Task: estimate the DFT-HSE06 result for the (101) surface plane of Zr₄GaSi in P4/mcc (slab thickness = 6.2 Å).
Answer: density of states within about 0.2 eV of the Fermi level 0.637 states/eV per atom

Task: estimate the rev-vdW-DF2 result for a sheet of ZrSnSe4 in P2/m (1 layer).
Answer: density of states within about 0.2 eV of the Fermi level 0.217 states/eV per atom